First-principles data

GGA-PBEsol gives In5As4Sb in Imm2 a bulk modulus of 52 GPa.